compound	case	theory	remark	result
the reaction SiHF* → SiF* + H* on Si-terminated C54-TiSi2(111)	-	optB88-vdW//rev-vdW-DF2	not checked against measurements	ΔE_rxn (species adsorbed separately) 0.21 eV
O-transfer step from adsorbed POF3 to the Ru(0001) surface, POF3* → PF3* + O*	-	RPBE//rev-vdW-DF2	not checked against measurements	ΔE_rxn (species adsorbed separately) -1.19 eV
H-containing amorphous SiOCN (11 at.% H, simulated as Si40O40N18C10H14)	reaction Si-N + H2 → Si-H + H-N of one molecule with one Si-N bond, at one 1.74 Å bond picked for a low transition state, with the attacked Si bonded to 1 O, 1 N and 2 C, and the leaving N to 1 H and 2 Si at angles of 113° and 121° to the bond	PBE0-D3(BJ) on r2SCAN+rVV10 geometries	the same calculation in r2SCAN+rVV10 missed its lab check on reaction energies; the glass is a bond-switching model	E(product) − E(empty glass) − E(free molecule) 0.65 eV
elementary step Ir(PF3)3* → Ir(PF3)2* + PF3* on IrAl(110) with mixed Al/Ir termination	-	rev-vdW-DF2	this method puts whole depositions too far uphill	ΔE_rxn (species adsorbed separately) -0.98 eV
a-InGaZnO4 with a surface OH coverage of 6.9 per nm²	reaction Mo(CO)6 → Mo(CO)5* + CO, 1.16 nm² cell	r2SCAN+rVV10	not checked against measurements; one patch of a glass that a learned potential made; the slab has a lower form	energy change of reaction from isolated reactants to adsorbed products -0.19 eV; energy of the separated products relative to the separated reactants 0.01 eV; ΔE_des (gaseous product) 0.20 eV
dissociation of adsorbed Al(N(CH3)2)Br into Al(N(CH3)2)* and Br* on Al-terminated γ-TiAl(110)	-	r2SCAN+rVV10//rev-vdW-DF2	this method puts whole depositions too far uphill; the slab's lower magnetic state isn't used	ΔE_rxn (species adsorbed separately) 0.87 eV
MoF6* + AlH2* → MoF5* + AlH2F* on Mo(110)	-	RPBE//rev-vdW-DF2	this method puts whole depositions too far uphill; an adsorbed state has a lower form, perhaps behind a barrier	ΔE_rxn (species adsorbed separately) -2.59 eV
otherwise adsorbate-free Ge(001)-(2×1)	reaction BH* → B* + H* (decomposition of an adsorbed fragment; the group's H moves to a surface Ge atom that is bonded to its site) bridging neighbouring atoms of two dimers in one row (Ge and Ge), 2.56 nm² cell	r2SCAN+rVV10	not checked against measurements; other bonds change too; the surface rearranged as it relaxed	ΔE_rxn 0.80 eV
bare W(110) surface	reaction [S]* + HfCpCl3 → Cl* + [S]Hf(C5H5)Cl2* (HfCpCl3 = trichloro(cyclopentadienyl)hafnium) at a full inhibitor layer of butanethiol (bound by BuSH → C4H9* + S* + ½ H2; 2.7 per nm²), 1.48 nm² cell	optB88-vdW//r2SCAN+rVV10	not checked against measurements; the separated products may be too high	energy of the separated products relative to the separated reactants 3.44 eV
dissociation of adsorbed AlClI3 into AlClI2* and I* on Al-terminated Al3Ta(110)	-	rev-vdW-DF2	this method puts whole depositions too far uphill; a bond is so stretched that an adsorbate may be little more than its pieces	ΔE_rxn (species adsorbed separately) -0.72 eV
surface reaction HCOO_ads → CO2_ads + H_ads on Rh(111) with 11.9 × 10¹⁴ cm⁻² of preadsorbed F	1.01 nm² cell	rev-vdW-DF2	not checked against measurements	ΔE_rxn (species adsorbed separately) -0.49 eV
OH-terminated amorphous SiO2 (4.1 OH/nm²)	reaction O-H* + O-SiH2(NEt2)* → (O)2SiH2* + HNEt2 (later ligand exchange; following O-H* + SiH2(NEt2)2 → O-SiH2(NEt2)* + HNEt2; the grafted Si is bonded to one O of the surface), 1.45 nm² cell	ωB97M-V//r2SCAN+rVV10	not checked against measurements; one patch of a glass that a learned potential made	ΔE_rxn (separated products, best site found) 0.18 eV
elementary step SiCl* → Cl* + Si* on the Si-terminated NiSi2(111) slab	-	rev-vdW-DF2	not checked against measurements	ΔE_rxn (species adsorbed separately) -0.56 eV
the reaction SiI3CH3* → SiI2CH3* + I* on Si-terminated PtSi(011) (axes b < a < c)	-	r2SCAN+rVV10//rev-vdW-DF2	not checked against measurements	ΔE_rxn (species adsorbed separately) -1.86 eV
the reaction Al(N(CH3)2)I* → AlI* + N(CH3)2* on Al-terminated θ-CuAl2(001)	-	r2SCAN+rVV10//rev-vdW-DF2	this method puts whole depositions too far uphill	ΔE_rxn (species adsorbed separately) 0.58 eV
clean Si(001)-2×1 with −1.5% in-plane biaxial strain	reaction P (adatom) + Si (top layer) → P (top layer) + Si (adatom) (an adatom's exchange into the top layer), 2.29 nm² cell	HSE06-D3(BJ)//r2SCAN+rVV10	not checked against measurements; its electronic state is in doubt	ΔE_rxn 0.19 eV
H-covered GaN(0001), with one Mg atom in the nearest like top site that isn't bonded to the site	reaction H* + H* → H2(g) (recombinative desorption) at two neighbouring top atoms (Ga-H and Ga-H), H on three top atoms in four, 1.05 nm² cell	rev-vdW-DF2//r2SCAN+rVV10	not checked against measurements; other bonds change too; the surface rearranged as it relaxed	ΔE_rxn (separated products) 0.23 eV; energy of reaction to the adsorbed products (desorption not included) 0.09 eV; desorption energy of the volatile product 0.14 eV
Langmuir–Hinshelwood step cyclo[CCH(O)CH2CH2CCHCH2CH2](a) + O(a) → cyclo[CCH(O)CH2CH2CCHCH2CH](a) + OH(a) over Ir(111)	-	RPBE//rev-vdW-DF2	not checked against measurements	ΔE_rxn (species adsorbed separately) -0.35 eV
Si(110):H (1 H per top Si)	etch step (*Si)(*SiH)2SiF + F2(g) → (*Si)(*SiH)SiF2 + *SiHF (F2 breaking the Si-Si chain bond), 1.25 nm² cell	RPBE//r2SCAN+rVV10	not checked against measurements; the molecule's second half may instead land elsewhere or escape	energy change on forming the product from the separated reactants -5.89 eV
surface reaction C2H4* + O* ⟶ CH2CH* + OH* on the Co(0001) slab	-	RPBE//rev-vdW-DF2	not checked against measurements	ΔE_rxn (species adsorbed separately) 0.39 eV
H-free a-SiO_xC_y with 9 at.% C (cell composition Si42C10O64)	reaction Si-C + H2O → Si-OH + H-C of one molecule with one Si-C bond, at one 1.98 Å bond picked for a low product, with the attacked Si bonded to 3 O and 1 C, and the leaving C to 4 Si at angles of 108°, 108° and 120° to the bond	PBE0-D3(BJ) on r2SCAN+rVV10 geometries	the same calculation in r2SCAN+rVV10 missed its lab check on reaction energies; the glass is a bond-switching model	E(product) − E(empty glass) − E(free molecule) -2.01 eV
reaction Al(CH2CHCH2)(N(CH3)2)2* → Al(CH2CHCH2)(N(CH3)2)* + N(CH3)2* on Al/Co-terminated CoAl(110)	-	optB88-vdW//rev-vdW-DF2	this method puts whole depositions too far uphill; the program warned about an electronic state	ΔE_rxn (species adsorbed separately) 0.29 eV
the reaction CH3C(CH)O* → CH3C(C)O* + H* on Cu(111)	-	optB88-vdW//rev-vdW-DF2	not checked against measurements	ΔE_rxn (species adsorbed separately) 0.87 eV
amorphous HfO2 with 6.7 OH per nm²	reaction PhCOOH → C7H5O2* + H* (by O-H scission; PhCOOH = benzoic acid), 1.19 nm² cell	rev-vdW-DF2//r2SCAN+rVV10	not checked against measurements; one patch of a glass that a learned potential made; other bonds change too	energy change of reaction from isolated reactants to adsorbed products -1.38 eV